First-principles data

CaMn2Sb2 in I41md, No. 109 | a study of an altermagnet's splitting in HSE06 (with r2SCAN's k-mesh correction) (remark: from a coarse k-mesh) | average altermagnetic spin splitting (HSE06): 0.101 eV
Hf2Cr3Fe in R-3m, No. 166 | DFT-PBE | largest atomic magnetic moment: 0.82 Bohr magnetons | volume magnetization μ0M: 0.11 T | spin polarization ratio at the Fermi energy (absolute value): 18 % | energy by which FM order is favored over the best competing order: 13 meV per magnetic atom
NaEuCl3 in Cmcm | r2SCAN+rVV10 | average volume per atom: 24.3 Å³ per atom
TlLuF6 in Amm2, No. 38 | DFT-HSE06 | calculated VBM–CBM gap: 4.17 eV
Pt2Te3 in Immm, No. 71, spin-restricted | optB86b-vdW | mass density: 10.28 g/cc | DOS at the Fermi level: 0.599 per eV per atom
K2Tl8Se5 in P1 | r2SCAN+rVV10 | ΔEf: -0.60 eV per atom
Eu2Bi2Te2S3 in P-3m1, No. 164 | r2SCAN+D3 | largest atomic magnetic moment: 6.79 Bohr magnetons | volume magnetization μ0M: 0.62 T | spin polarization ratio at the Fermi energy (absolute value): 78 % | energy by which FM order is favored over the best competing order: 0.0 meV per magnetic atom
GdAl3O6 in P63/m, No. 176 | DFT-PBE | net spin moment: 0.00 μB per atom